DFT (PBEsol) predicts that the (100) face of orthorhombic Y3Sn7 (space group #65) (8.7-Å-thick slab) has a surface energy of 0.86 J/m2.
EAM (force field) gives the (010) surface of Mo3Ag (space group Cmmm) (6.5 Å film) a surface energy of 1.74 J/m2.